DFT results

[ωB97X-D3(BJ)] gaseous SiHClI2⁺, doublet, rearranged, cation of: chlorodiiodosilane: Hirshfeld spin population on the Cl atom = 0.00, Hirshfeld spin population on each I atom = 0.50
[DFT-r2SCAN] Rh (fcc) sigma-9 (221)[11̄0] symmetric tilt boundary containing B, one solute atom per 0.87 nm² (remark: not checked against measurements; the host has moments that may be an artifact): free-surface segregation energy from an interstitial site in bulk Rh (negative if bound) (solute at its most stable site on either fracture surface) = -0.62 eV
[optB86b-vdW on r²SCAN geometries] Ta2N (space group P-31m), Co on Ta's site (remark: not checked against measurements): solution energy (against bulk Co and bulk Ta) = 2.35 eV
[RPBE//rev-vdW-DF2] AlF₃* on Al/Ir-terminated IrAl(110) (remark: the same calculation in rev-vdW-DF2 missed its lab check): adsorption energy (negative if bound) = -1.54 eV, formation energy (against Al(s), HF(g) and H2(g)) = -5.05 eV
[rev-vdW-DF2//r²SCAN+rVV10] SiI₄-adsorbed hydroxylated α-Al₂O₃ (0001) surface, 15.3 bridging OH groups/nm², coverage 0.73 per nm², intact (remark: not checked against measurements): adsorption energy (negative if bound) = -0.56 eV
[harmonic transition-state theory on r²SCAN+rVV10//rev-vdW-DF2] reaction Al(C2H5)(acac)* → Al(acac)* + C2H5* on Al-terminated RuAl(100), acac: acetylacetonate (remark: the same calculation in rev-vdW-DF2 missed its lab check on barriers): log10 of the forward rate constant in s⁻¹ (200 °C) = -6.6, log10 of the forward rate constant in s⁻¹ (300 °C) = -3.3, log10 of the forward rate constant in s⁻¹ (400 °C) = -1.0, log10 of the backward rate constant in s⁻¹ (300 °C, per site at unit coverages) = 5.8
[HSE06 on r²SCAN geometries] amorphous Ga-Zn-O with Ga:Zn = 1:5, O atom (neighbours Ga at 1.85 Å (which has 4 O), Zn at 1.91 Å (4 O), Zn at 1.98 Å (3 O); 2.44 Å from the defect) at an O vacancy (charge 0; the missing O was bonded to 1 Ga and 3 Zn; nearest metals Zn at 1.3 Å, Zn at 1.6 Å, Zn at 1.8 Å, Ga at 2.3 Å and Zn at 3.3 Å) (remark: such values missed their lab check; a learned potential made the glass): quadrupole coupling C_Q of ¹⁷O = 3.79 MHz, field-gradient asymmetry η = 0.28
[optB88-vdW//rev-vdW-DF2] the reaction MoI* + H* → Mo* + HI* on Si-terminated Mo3Si(110) (remark: the same calculation in rev-vdW-DF2 missed its lab check; probably too high; no saddle, and the path may rise further): energy of the proposed path's top above the separately adsorbed reactants = 1.87 eV
[HSE06-D3(BJ)//r²SCAN+rVV10] a-TiO₂ (4.1 OH/nm²), reaction O-H* + SiMe2(NMe2)2 → O-SiMe2(NMe2)* + HNMe2 (SiMe2(NMe2)2 = bis(dimethylamino)dimethylsilane), 1.46 nm² cell (remark: not checked against measurements; one patch of a glass that a learned potential made): reaction energy (from the separated reactants to the adsorbed products) = -2.25 eV, reaction energy (from the separated reactants to the separated products) = -1.53 eV, desorption energy of the gaseous product = 0.72 eV
[ωB97M-V/SMD//B3LYP-D4] first transition state of Ge-Sn bond breaking in the wet etching of GeSn by aqueous OH⁻ (cluster model Ge(OH)₃-SnH₃), 3 further explicit waters, etchant at 1 mol/L, associative path; at this point: Ge-O forms: Ge-Sn Wiberg bond order (bond to the leaving group) = 0.87, intrinsic atomic orbital charge on the central Ge = 1.24 e, intrinsic atomic orbital charge on the leaving Sn = 0.54 e, Ge-O Wiberg bond order (forming bond) = 0.19
[r²SCAN with HSE06 band edges] ordered Hf₀.₅Zr₀.₅O₂ (space group P2₁), point defect Al_Zr, an ordered alloy (remark: the host's gap may be too narrow; the carriers probably lie mostly on the host's atoms; this method missed its lab check): transition level above valence band (+1/-1) = 1.17 eV, transition level below conduction band (+1/-1) = 4.53 eV
[r²SCAN with a full core hole] amorphous In-Ga oxide (In:Ga = 3:1), O atom (neighbours Ga at 1.90 Å (which has 3 O), Ga at 2.14 Å (4 O), In at 2.19 Å (6 O), In at 2.37 Å (6 O); 2.61 Å from the defect) at an O vacancy (charge 0; the missing O was bonded to 1 In and 2 Ga; nearest metals Ga at 1.6 Å, Ga at 1.9 Å, In at 2.0 Å, Ga at 3.2 Å and In at 3.2 Å) (remark: such values missed their lab check; a learned potential made the glass): shift of the onset of the O K-edge absorption (relative to the same atom without the defect) = -0.62 eV, shift of the centroid of the O K-edge absorption (relative to the same atom without the defect) = 0.03 eV